First-principles data

According to DFT-PBEsol, the band of the C-C stretch of CH3 bonded to C (mixed with the N-C stretch of CH2 bonded to C and N; rock of CH3 bonded to C; the lower in wavenumber of 2 such; one mode per cell) at the reacting site before the step O-H* + O-Hf(NEtMe)3* → (O)2Hf(NEtMe)2* + HNEtMe (earlier: Hf(NEtMe)4 binds at O-H and loses NEtMe as HNEtMe) on amorphous SiO2 with 4.1 OH per nm² (1.5 nm² cell) (remark: such values missed their lab check in r2SCAN+rVV10; one small patch, and a learned potential made the glass) has a harmonic vibrational wavenumber ν̃ of 874 1/cm.